DFT results

compound & space group & functional & energy of formation [eV per atom] & experiment \\
\hline
B-tantalum pentoxide & No. 15 & DFT-r2SCAN & -3.09 & Ta2O5 (phase not stated): formation enthalpy -489 kcal/mol (298 K) \\
rhombohedral Al$_{2}$O$_{7}$PbSb$_{2}$ & No. 155 & DFT-r2SCAN & -2.14 & - \\
orthorhombic Sm$_{4}$HgS$_{2}$ (samarium mercury sulfide) & No. 63 & r²SCAN+rVV10 & -1.54 & - \\
Cd6MnO8 & Fm-3m & DFT-HSE06 & -1.17 & - \\
Li4Ni3V3Sb2O16 & Cm & r²SCAN+U & -2.01 & - \\
orthorhombic FeAlTiO$_{5}$ (iron aluminum titanium oxide) & No. 36 & r²SCAN+U & -2.79 & - \\
tetragonal PSe$_{4}$Th$_{5}$ & No. 139 & DFT-r2SCAN & -1.74 & - \\
monoclinic Mn$_{2}$Se$_{3}$ (manganese selenide) & No. 12 & r²SCAN+rVV10 & -0.78 & - \\
α-vanadyl sulfate & No. 85 & r²SCAN+U+rVV10 & -1.90 & VO(SO4) (phase not stated): formation enthalpy -1309 kJ/mol (298 K) \\
rhombohedral C$_{3}$Hf$_{4}$N & No. 166 & DFT-r2SCAN & -1.34 & - \\
GdNi4Si & Cmmm & DFT-r2SCAN & -0.56 & - \\
tetragonal ordered ZnTe$_{0.5}$S$_{0.5}$ & No. 115 & HSE06+D3 & -0.69 & - \\